Simulation summary

Compound  Symmetry  Functional  Remark  Highest-frequency Γ mode without LO–TO splitting [1/cm]
HgCd₃Te₄  R3m, no. 160  DFT-PBEsol  without LO-TO splitting  155
L12 TiCo3  Pm-3m  DFT-r2SCAN  doubtful; without LO-TO splitting  301
NaAuSnSe2  P2/c  DFT-r2SCAN  without LO-TO splitting  240
Zn₂HgCdS₄  Cm, no. 8  MACE-MPA-0+D3(BJ) (machine-learned potential)  without LO-TO splitting  311